Simulation summary

According to r2SCAN+rVV10, an unsupported (010) nanosheet comprising 7 cationic layers of m-ZrO₂ (P21/c) (bare) (remark: not checked against measurements) has a surface stress along the cell's 5.13 Å edge (positive if tensile) of 0.95 N/m, a surface stress perpendicular to the cell's 5.13 Å edge (positive if tensile) of 4.52 N/m and a magnitude of the shear surface stress along the cell's 5.13 Å edge of 0.48 N/m.